Y2PtO5 [P3m1] was studied in r2SCAN meta-GGA, where its D$_{calc}$ equals 7.27 g/cm^3, its E$_{hull}$ (compound itself excluded from the hull) equals 129 meV/atom and its atomization energy per atom equals 6.14 eV/atom.
Within r2SCAN+rVV10, monoclinic Sc$_3$Se$_3$S [C2/c, #15] is found to have a volume per atom of 21.7 A^3/atom.
Within r2SCAN meta-GGA, rhombohedral Pd$_6$Bi intermetallic [R-3m, #166] is found to have a D$_{calc}$ of 12.38 g/cm^3, an atomization energy per atom of 3.97 eV/atom and a total density of states (TDOS) at E$_F$ of 0.499 per eV per atom.
Within r2SCAN meta-GGA, tetragonal Mn$_2$NiPdCu$_4$ intermetallic [P4/mmm, #123] is found to have an elastic shear modulus of 63 GPa and a modulus of elasticity in tension of 165 GPa.